1. α-cristobalite SiO2(101) surface with 4.9 single silanol groups per nm², band of the O-H stretch of weakly hydrogen-bonded OH bonded to Hf and Si (one mode per cell) at the reacting site after the step Ge-O-H* + Hf(NMe2)4 → Ge-O-Hf(NMe2)3* + HNMe2 (earlier: GeCl4 binds at O-H and loses Cl as HCl, then H2O replaces the grafted group's Cl with OH, releasing HCl (three times)), cell area 1.6 nm²: rev-vdW-DF2 (remark: the product may have lower forms) average length of the bonds undergoing the stretching vibration 0.982 Å